V5O3 [I4/mmm] by r²SCAN → formation enthalpy -1.65 eV atom⁻¹